At the r2SCAN+rVV10 level, the Mössbauer signal from 189Os nuclei in Cl4F2OsRb2 (No. 139) shows a δ(Os) relative to the ¹⁸⁹Ir source of 0.94 mm/s.